Simulation summary

r²SCAN gives GaAlAs2 (P-4m2) with Be on 6.25% of the Ga sites (6.8×10²⁰ cm⁻³) (ordered alloy, periodic array of neutral dopants, at the undoped r2SCAN lattice, no spin-orbit coupling) (remark: not checked against measurements) a number of mobile holes per impurity atom of 1. LAK on r²SCAN geometries gives Ga-site-doped GaSb (F-43m) with 5.5×10²⁰ Mg atoms per cm³ (3.12% of that sublattice) (neutral dopant repeated periodically, cell clamped at the dopant-free r2SCAN+rVV10 lattice, SO coupling ignored) (remark: not checked against measurements) a number of mobile holes per impurity atom of 1. LAK on r²SCAN geometries gives BP (F-43m) with C on 1.56% of the P sites (6.7×10²⁰ cm⁻³) (periodic array of neutral dopants, at the undoped r2SCAN lattice, no spin-orbit coupling) (remark: not checked against measurements) a number of mobile holes per impurity atom of 1. r²SCAN gives InAlP₂:Cd (P-4m2, [Cd] = 3.4×10²⁰ cm⁻³, 3.12% of Al sites) (chemically ordered alloy, periodic neutral impurities, r2SCAN lattice of the undoped host, spin-orbit coupling neglected) (remark: not checked against measurements) a number of mobile holes per impurity atom of 1. LAK on r²SCAN geometries gives Te-site-doped CdTe (F-43m) with 2.3×10²⁰ N atoms per cm³ (1.56% of that sublattice) (neutral dopant repeated periodically, cell clamped at the dopant-free r2SCAN+rVV10 lattice, SO coupling ignored) (remark: not checked against measurements) a number of mobile holes per impurity atom of 1. LAK on r²SCAN geometries gives Be-substituted GaP (F-43m, Ga-site dopant fraction 6.25%, dopant concentration 1.5×10²¹ cm⁻³) (periodic neutral impurities, r2SCAN lattice of the undoped host, spin-orbit coupling neglected) (remark: not checked against measurements) a number of mobile holes per impurity atom of 1. TASK on r²SCAN geometries predicts that In-site-doped InSb (F-43m) with 9.0×10²⁰ Be atoms per cm³ (6.25% of that sublattice) (neutral dopant repeated periodically, cell clamped at the dopant-free r2SCAN+rVV10 lattice, SO coupling ignored) (remark: not checked against measurements) has a number of mobile holes per impurity atom of 1. LAK on r²SCAN+rVV10 geometries predicts that γ-InSe (R3m) with Zn on 2% of the In sites (3.4×10²⁰ cm⁻³) (bulk layered crystal, periodic array of neutral dopants, site beside 3 Se and 1 In (in its layer's lower half, along z), at the undoped r2SCAN+rVV10 lattice, site symmetry 3m, no spin-orbit coupling) (remark: not checked against measurements; another form is close in energy, and other methods may prefer it) has a number of mobile holes per impurity atom of 1. LAK on r²SCAN geometries predicts that Ga-site-doped GaSb (F-43m) with 5.5×10²⁰ Hg atoms per cm³ (3.12% of that sublattice) (neutral dopant repeated periodically, cell clamped at the dopant-free r2SCAN+rVV10 lattice, SO coupling ignored) (remark: not checked against measurements) has a number of mobile holes per impurity atom of 1. TASK on r²SCAN geometries gives B-site-doped BAs (F-43m) with 5.7×10²⁰ Mg atoms per cm³ (1.56% of that sublattice) (periodic neutral impurities, r2SCAN lattice of the undoped host, spin-orbit coupling neglected) (remark: not checked against measurements) a number of mobile holes per impurity atom of 1. HSE06 on r²SCAN geometries predicts that GaAs (F-43m) with Sn on 6.25% of the As sites (1.4×10²¹ cm⁻³) (periodic array of neutral dopants, at the undoped r2SCAN lattice, no spin-orbit coupling) (remark: not checked against measurements) has a number of mobile holes per impurity atom of 1 and a calculated band gap of the pristine host of 1.300 eV.